Calculated properties

When a surface Mo atom (bonded to 10 Mo, and to Cl of the adsorbate; level with the adsorbate-free surface's top heavy atom; one of 8 alike) beside reacted MoOCl4 (split into ClMoO (on Mo) and 3 × Cl (on Mo)) on bare Mo(110) (coverage 0.89 per nm²) is calculated with r2SCAN ΔSCF on r2SCAN+rVV10 geometries (remark: its lab check passed, but had no case like this; other products may be lower), the Mo 3d5/2 core-level binding energy relative to E$_F$ (calibrated against one experimental peak) is 227.72 eV, the Mo 3d5/2 binding energy shift relative to the substrate peak is -0.18 eV, the Mo 3d5/2 core-level shift excluding final-state screening, relative to the same line of the substrate is -0.07 eV and the final-state term of ΔE$_B$(Mo 3d5/2) relative to the substrate peak is -0.11 eV.